Simulation summary

Formula, System, Functional, Remark, Harmonic wavenumber [cm-1]
α-cristobalite SiO2(101) with 4.9 single silanols per nm², "gain peak (mostly the rock of CH3 bonded to N) in the infrared difference spectrum (after less before, reacting groups only, field normal to the surface, 20 cm-1 line width) of the step O-SiMe3* + ZrCp(NMe2)3 → O-Zr(C5H5)(NMe2)2* + SiMe3(NMe2) (earlier: SiMe3(NMe2) binds at O-H and loses NMe2 as HNMe2), 1.6 nm² cell", r2SCAN+rVV10, such values missed their lab check in r2SCAN+rVV10; the product may have lower forms, 1159